Simulation summary

compound & case & method & remark & result \\
\hline
amorphous HfO$_2$ with 6.7 OH groups/nm² & Al atom (in CH4AlO; bonded to O and C, and to 2 O of the surface) of the adsorbed product of the step O-AlMe2* + H2O → O-AlMe(OH)* + CH4 (earlier: AlMe3 monomer binds at O-H and loses Me as CH4), surface concentration Γ = 0.84 nm⁻² & r2SCAN on r2SCAN+rVV10 geometries & one small patch, and a learned potential made the glass; the product may have lower forms & Bader effective charge of aluminum in the ground state 2.41 e; net Bader charge of the core-ionized aluminum atom, core-hole charge included 2.73 e; adsorbate Bader electron gain in the core-hole state (overstates charge transfer) 0.32 \\
hydroxylated (0001) surface of α-Al$_2$O$_3$ with OH coverages of 5.1 nm⁻² (terminal) and 5.1 nm⁻² (bridging) & surface Al atom (bonded to 4 O, and to O of the adsorbate; 1.6 Å below the adsorbate-free surface's top heavy atom) beside intact adsorbed acetic acid, surface concentration Γ = 0.73 nm⁻² & r2SCAN on r2SCAN+rVV10 geometries & a bond of the surface opens & Bader effective charge of aluminum in the ground state 2.51 e; net Bader charge of the core-ionized aluminum atom, core-hole charge included 2.98 e \\
Al1 N1 & substitutional potassium impurity at the aluminum site (K$_{Al}$), charge -2, atom: Al with 5 N at 1.92 to 2.19 Å, 4.6 Å from the defect & r2SCAN & - & ground-state partial charge on aluminum from Bader analysis 2.42 e; Al Bader charge variation ΔQ with respect to the perfect lattice 0.02 e \\